Computed values

We ran GGA-PBE on a substitutional silver impurity at the mercury site (AgHg) in MgPtHgSi (space group P6₃mc, No. 186) (1 in 8) and found that its substitution energy is -0.82 eV. We ran LDA on a substitutional antimony impurity at the selenium site (SbSe) (site 3 of 3) in Mo₂Se₃Te (space group P3m1, No. 156) (under -1.5% of biaxial strain in the (0001) plane, 1 in 12) (remark: doubtful: it includes the strain energy of another functional's geometry) and found that its substitution energy is 1.89 eV.